r²SCAN gives the interstitial-interstitial B–C complex in Ru in #194 (96-site supercell) (remark: not checked against measurements; may not be converged with the cell's size) an Eb of the most stable configuration found (Eb > 0 for attraction) of 0.042 eV.
r²SCAN predicts that the Cu-B pair (Cu on Mo's site and interstitial B) in Mo in Im-3m (108-site supercell, 2.05 Å apart, sharing 2 host neighbours, B beside 4 Mo) (remark: not checked against measurements; the interaction reaches far, so further shells and periodic images may matter) has a pair binding energy (positive when binding is favorable) of 0.001 eV.
HSE06-D3(BJ) on r2SCAN+rVV10 geometries gives one Se atom on free-standing monolayer h-BN with a four-atom hole (one B and its three neighbours) (remark: barely checked against measurements) a BE at the most stable site (vs. gas-phase atom, positive if bound) of 4.44 eV and an energy relative to an adatom on the pristine sheet, at its deepest site of -3.96 eV.
rev-vdW-DF2 on r2SCAN+rVV10 geometries gives one Se atom on free-standing graphene with a six-atom hole (one ring) whose 6 rim atoms each carry one H (remark: barely checked against measurements) a BE at the most stable site (vs. gas-phase atom, positive if bound) of 1.18 eV.
r2SCAN+rVV10 gives individual Nb atom on a free-standing 1H-WSe2 monolayer in which O occupies one Se site of the upper Se plane (remark: this method missed its lab check; at its deepest site the atom has taken the place of one W, which it pushed off; a lower state that displaces an atom of the sheet isn't counted) an E_sheet + E_free atom − E_sheet+atom at the most stable site of 2.99 eV, a most favorable site energy measured from bulk niobium of 3.77 eV and an energy at the most stable site relative to an adatom on the pristine sheet of -1.29 eV.
RPBE on r2SCAN+rVV10 geometries predicts that single Nb atom on bicrystalline freestanding monolayer h-BN, 21.8° tilt boundary, 5-7 ring structure with N-N bonds (remark: the same calculation in r2SCAN+rVV10 missed its lab check) has an E_sheet + E_free atom − E_sheet+atom at the most stable site of 3.60 eV and an energy at the most stable site relative to an adatom on the pristine sheet of -3.13 eV.
HSE06+rVV10 on r2SCAN+rVV10 geometries predicts that one In atom on free-standing monolayer 1H-MoS2 with one S vacancy in the upper face, at 2% biaxial tension (remark: the same calculation in r2SCAN+rVV10 missed its lab check) has an E_sheet + E_free atom − E_sheet+atom at the most stable site of 3.01 eV and an energy at the most stable site relative to an adatom on the pristine sheet of -1.17 eV.
RPBE on r2SCAN+rVV10 geometries gives one Ta atom on free-standing pristine monolayer 1H-WSe2, at 4% biaxial tension (remark: the same calculation in r2SCAN+rVV10 missed its lab check) an E_sheet + E_free atom − E_sheet+atom at the most stable site of 4.62 eV.
PBEsol on rescaled r2SCAN geometries gives the substitutional-interstitial Co-B pair (Co on the Cu site) in Cu in #225 (108-site supercell, 1.83 Å apart, sharing 4 host neighbours, B beside 5 Cu) (remark: not checked against measurements; the lone B has another site of nearly the same energy; the functionals find different magnetic states) a pair binding energy (positive when binding is favorable) of 0.769 eV.
RPBE on rescaled r2SCAN geometries gives the defect pair of copper and off-center sulfur, each replacing one aluminum atom, in Al in #225 (108-site supercell) (remark: the same calculation in r2SCAN missed its lab check on indium's pairs in Cu and Ag; may include binding to the vacancy beside S; may not be converged with the k-mesh) an Eb of the most stable configuration found (Eb > 0 for attraction) of 0.052 eV.
RPBE on rescaled r2SCAN geometries predicts that the substitutional-interstitial Ti-N pair (Ti on the Co site) in Co in #225 (108-site supercell, 3.92 Å apart, sharing 1 host neighbour, N beside 6 Co) (remark: not checked against measurements) has a pair binding energy (positive when binding is favorable) of 0.000 eV.
RPBE on r2SCAN+rVV10 geometries gives individual Nb atom on a free-standing 1H-WS2 monolayer in which O occupies one S site of the upper S plane (remark: the same calculation in r2SCAN+rVV10 missed its lab check; a lower state that displaces an atom of the sheet isn't counted) an E_sheet + E_free atom − E_sheet+atom at the most stable site of 1.86 eV and an energy at the most stable site relative to an adatom on the pristine sheet of -0.26 eV.